{"compound": "Ti3S2Te4", "space_group": "P3m1", "method": "rev-vdW-DF2", "DOS near E_F (about ±0.2 eV) [states/eV per atom]": 0.485}
{"compound": "BaVSSe2", "space_group": "Amm2", "system": "ISPIN = 1", "method": "r2SCAN meta-GGA", "volume per atom [Å3/atom]": 24.3}